Calculated properties

According to r2SCAN+rVV10, a short-circuited NiSi2(111)/ZrO2(111)/NiSi2(111) capacitor with a ferroelectric Pca2_1 film and Si-terminated electrodes (6 cation planes thick, fluorite-type NiSi2 strained to fit the film, abrupt single-domain model, polarization counted from cubic fluorite, at the interface that the polarization points away from) (remark: not checked against measurements; the electrode is strained by up to 5.6%; the film reconstructed here) has an area-normalised count of contacts from film zirconium to electrode nickel of 6.6 per nm², a length of the shortest contact between zirconium in the film and nickel in the electrode of 3.16 Å and an average contact length d_avg from zirconium in the film to nickel in the electrode of 3.33 Å. At the r2SCAN with HSE06 band edges level, a Sn-on-B substitution in Al7BN8 [Cm] (chemically ordered alloy, growth conditions giving the lowest formation energy, Δμ(Sn) = 0 eV, Δμ(B) = -1.72 eV with respect to elemental Sn and B) (remark: the host itself is unstable; the chemical potentials are unsure; not converged with the cell's size; not checked against measurements) shows a formation energy E_f of the defect with charge +1 for a Fermi level at the top of the valence band of -3.05 eV, a formation energy E_f of the defect with charge 0 for a Fermi level at the top of the valence band of 1.04 eV, a formation energy E_f of the defect with charge -1 for a Fermi level at the top of the valence band of 4.72 eV and a defect formation energy with E_F halfway between the VBM and CBM of -0.50 eV.